Simulation summary

crystal; system; functional; remark; result
(101) surface of α-cristobalite SiO2 with 4.9 Q³ silanols per nm²; "reaction Al-O-H* + Zr(NMe2)4 → Al-O-Zr(NMe2)3* + HNMe2 (next cycle's ligand exchange; following O-H* + AlMe3 → O-AlMe2* + CH4 and then O-AlMe2* + H2O → O-AlMe(OH)* + CH4 and then O-AlMe(OH)* + H2O → O-Al(OH)2* + CH4; the grafted Al is bonded to one O and one OH of the surface), 1.63 nm² supercell"; HSE06-D3(BJ)//r2SCAN+rVV10 with a ωB97M-V cluster correction; "not checked against measurements; includes a rearrangement of the surface; the starting surface has a lower form"; reactant adsorption energy (negative if bound) -2.38 eV
Ge(100)-(2×1):I with one I on each dimer atom; etch step (*Ge)2(*GeI)GeI + HF(g) → (*Ge)2(*GeI)GeF + HI(g) (HF replacing I), 1.28 nm² surface cell; RPBE//r2SCAN+rVV10; not checked against measurements; "adsorption energy before reaction (negative if bound) 0.00 eV; overall reaction energy, separated reactants to separated products 0.00 eV; reaction energy from the separated reactants to the adsorbed products, before desorption 0.02 eV; energy change on desorption of the gaseous product -0.02 eV"